- tetragonal In2Cu2BiSb (P-4m2, no. 115): GGA-PBEsol atomic volume 22.4 Å³ per atom